First-principles data

PW91 run on ZrTaN2 (P-6m2) finished: DOS near E_F (about ±0.2 eV) = 0.374 states/eV per atom, average Fermi velocity = 4.399 10⁵ m/s